- an extra Na atom in amorphous Ni50Ta50, relaxed from the largest voids, mean over sites: PBEsol on r2SCAN geometries (remark: the same calculation in r2SCAN missed its lab check; a learned potential made the glass; single hops understate the barrier to diffusion) energy barrier of the most facile single hop 1.73 eV
- fluorinated monoclinic HfO2(-111), with 18.3 F per nm², then modified (O replaced by 2 F: 2.3 per nm²), recoil ejection of HfF4 from the surface, outward normal recoil on the HfF4 moiety as a whole, bridging ligands shared with neighbours included, surface coordination 3 Hf-F/2 F-Hf, Hf 1.52 Å down from the highest atom, 1.31 nm² surface cell, 0 K: DFT (r2SCAN) avg. Bader charge (bonded Hf neighbors, pre-kick) 2.73 e
- clean NiAl(110) surface, Cl atom (bonded to W) of intact adsorbed WOCl4, surface concentration Γ = 1.08 nm⁻²: r2SCAN ΔSCF on r2SCAN+rVV10 geometries (remark: not checked against measurements; partly dissociated, with a bond stretched by over 18%; a charge-transfer final state, so the main line may lie higher) Cl 2p3/2 binding energy shift relative to Cl bonded to W in gas-phase WOCl4 (work function of the adsorbate-free surface added) -3.40 eV, Cl 2p3/2 BE shift due to final-state effects, referenced to Cl bound to W in WOCl4 vapor (WF of the adsorbate-free surface added to the BE) -2.17 eV
- 2H-aluminum nitride, substitutional hafnium on the aluminum site paired with substitutional hafnium on the aluminum site, charge 0, spin 1, about Cs symmetry, nucleus: Al with 4 N at 1.84 to 1.90 Å, 3.19 Å from the atom with the most spin, mean of 2 alike: PBEsol on HSE06 geometries (remark: the ground state is unsure; the isotropic part lacks core polarization) ²⁷Al isotropic hyperfine coupling constant 24.2 MHz, ²⁷Al dipolar hyperfine coupling b (A_∥ = a_iso + 2b) 1.25 MHz
- 3C-silicon carbide [F-43m], substitutional vanadium on the silicon site, total magnetization (μB): 0 for q = +1, 1 for q = 0: DD-r2SCAN mass-weighted displacement ΔQ between charge states +1 and 0 0.59 amu^½ Å, maximum ionic displacement between the +1 and 0 charge states 0.05 angstrom
- atomic N adsorbed on α-quartz SiO2(0001) with 9.7 F per nm², at an adsorbate coverage of 0.70 per square nanometre: ωB97M-V//r2SCAN+rVV10 (remark: not checked against measurements; at best metastable, as a reacted form is lower in r2SCAN+rVV10) adsorption energy (negative if bound) -0.07 eV, adsorption energy E_ads, with ½ E(N2) as the adsorbate reference 4.94 eV
- tetragonal (P42/nmc) Hf0.5Zr0.5O2 with Y on 3.12% of the cation sites and F on 1.56% of the anion sites, stress-free, one quasi-random Zr16Hf15YO63F cell: r2SCAN+rVV10 effective coordination number of O 3.3, average bond length l_av of O 2.148 angstrom, effective coordination number of F 3.3, average bond length l_av of F 2.257 angstrom
- m-zirconium dioxide, substitutional carbon on the oxygen site, 3-fold Zr-coordinated O site, mean distance 2.09 Å, total magnetic moment 1 μB for q = +5 and 0 μB for q = +4, metastable configuration for q = +4: hybrid DFT (HSE06) (remark: it has rearranged away from the named sites; one charge is never the lowest (negative U); such energies were too low in their lab check) photon energy of vertical emission on electron capture at charge +5, if radiative 1.01 eV, E_abs for electron photoemission to the conduction band from q = +4 (vertical) 4.37 eV